{"compound": "SrTaO₃F", "space_group": "Cmc2₁", "method": "HSE06", "calculated direct gap Eg^dir [eV]": 5.97}